PBEsol predicts that the (110) surface of Nb3Mo4 (C2/m) (13.1 Å film) has a WF of 4.4 eV.
PBE gives a (10$\bar{1}$1)-oriented surface of PtTe (R$\bar{3}$m) (13.5 Å film) a WF of 4.6 eV.